DFT results

1. AlP3 (R-3m): DFT (r2SCAN) closest P–P contact distance 2.20 angstrom, d_NN(Al–P) 2.49 angstrom
2. aluminum orthotantalate (Pnc2, No. 30): DFT (r2SCAN) d_NN(Al–O) 1.86 angstrom, d_NN(Ta–O) 1.90 angstrom
3. Pr2Be2SiO7 (P-42_1m, No. 113): DFT (r2SCAN) d_NN(Be–O) 1.57 angstrom, d_NN(Si–O) 1.64 angstrom, d_NN(Pr–O) 2.37 angstrom
4. Y2Ni5Zn5 (Pmmm, No. 47): DFT (r2SCAN) closest Ni–Ni contact distance 2.44 angstrom, d_NN(Ni–Zn) 2.46 angstrom, d_NN(Y–Ni) 2.89 angstrom
5. MgPdPt (P6_3/mmc, No. 194): DFT (r2SCAN) d_NN(Mg–Pd) 2.56 angstrom, closest Pt–Pt contact distance 2.70 angstrom
6. La6CoPtAu2 (P2_1/c, No. 14): DFT (r2SCAN) d_NN(La–Co) 2.63 angstrom, d_NN(La–Pt) 2.93 angstrom, d_NN(La–Au) 3.09 angstrom
7. ZnPaMo2O8 (I-4): r2SCAN+U d_NN(Mo–O) 1.89 angstrom, d_NN(Pa–O) 2.18 angstrom, d_NN(Zn–O) 2.21 angstrom
8. C9H13ClO4 (P21): r2SCAN+rVV10 d_NN(H–O) 0.98 angstrom, d_NN(C–H) 1.08 angstrom, d_NN(C–O) 1.22 angstrom, closest C–C contact distance 1.34 angstrom, d_NN(C–Cl) 1.82 angstrom
9. Y2Ni3P (Fmmm, No. 69): DFT (r2SCAN) d_NN(Ni–P) 2.21 angstrom, d_NN(Y–Ni) 2.93 angstrom
10. K2NaMoO3F3 (P42nm): DFT (r2SCAN) d_NN(Mo–O) 1.74 angstrom, d_NN(Mo–F) 1.98 angstrom, d_NN(Na–F) 2.18 angstrom, d_NN(K–O) 2.81 angstrom
11. Rb2CuV2O4(PO4)2 (P2_1/c, No. 14): DFT (r2SCAN) d_NN(P–O) 1.52 angstrom, d_NN(V–O) 1.62 angstrom, d_NN(Cu–O) 1.92 angstrom, d_NN(Rb–O) 2.86 angstrom
12. Sr4PCl5 (Immm): r2SCAN+rVV10 d_NN(Sr–Cl) 2.90 angstrom, d_NN(Sr–P) 2.97 angstrom
13. CsMgScI6 (P312, No. 149): r2SCAN+rVV10 d_NN(Sc–I) 2.89 angstrom, d_NN(Mg–I) 2.91 angstrom, d_NN(Cs–I) 3.78 angstrom
14. KSc(SO4)2 (C2/m): DFT (r2SCAN) d_NN(S–O) 1.45 angstrom, d_NN(Sc–O) 2.05 angstrom, d_NN(K–O) 2.87 angstrom
15. Cs4AuBr3 (Cmmm, No. 65): r2SCAN+rVV10 d_NN(Cs–Au) 3.59 angstrom, d_NN(Cs–Br) 3.60 angstrom
16. Tl3Dy3PaS8 (R-3m, No. 166): r2SCAN+rVV10 d_NN(Dy–S) 2.74 angstrom, d_NN(Pa–S) 2.74 angstrom, d_NN(Tl–S) 3.22 angstrom